DFT results

intermetallic Pd₃Cu₄Au₂ (C2/m, monoclinic) by r2SCAN → resistivity times mean free path along worst axis 16.2 ×10⁻¹⁶ Ω m²
intermetallic KGa (Pnma, orthorhombic) by r2SCAN → resistivity times mean free path along worst axis 419 ×10⁻¹⁶ Ω m²
CaAuInAl (Cmc21) by r2SCAN → resistivity times mean free path along worst axis 31.3 ×10⁻¹⁶ Ω m²
Tb2FeSi2 (C2/m) by r2SCAN → resistivity times mean free path along worst axis 76.1 ×10⁻¹⁶ Ω m²
intermetallic Mn₂Pd₆Sn (P-1, triclinic) by r2SCAN → resistivity times mean free path along worst axis 19.1 ×10⁻¹⁶ Ω m²
scandium rhodium germanide Sc₆Rh₅Ge (Immm, orthorhombic) by r2SCAN → resistivity times mean free path along worst axis 20.7 ×10⁻¹⁶ Ω m²
intermetallic MgAgGa₄ (P2/m, monoclinic) by r2SCAN → resistivity times mean free path along worst axis 10.0 ×10⁻¹⁶ Ω m²
Hf3Au4Al2 (C2/m) by r2SCAN → resistivity times mean free path along worst axis 26.1 ×10⁻¹⁶ Ω m²
lanthanum palladium arsenide La₂PdAs (Cmcm, orthorhombic) by r²SCAN+rVV10 → resistivity times mean free path along worst axis 92.4 ×10⁻¹⁶ Ω m²
intermetallic Ca₂Pt₃AgGa₄ (P-4m2, tetragonal) by r2SCAN → resistivity times mean free path along worst axis 24.2 ×10⁻¹⁶ Ω m²
BaCa3Pd (I4mm) by r²SCAN+rVV10 → resistivity times mean free path along worst axis 40.1 ×10⁻¹⁶ Ω m², spin polarisation of current -7 %
intermetallic ScZr₅Al₂ (Pbam, orthorhombic) by r2SCAN → resistivity times mean free path along worst axis 23.0 ×10⁻¹⁶ Ω m²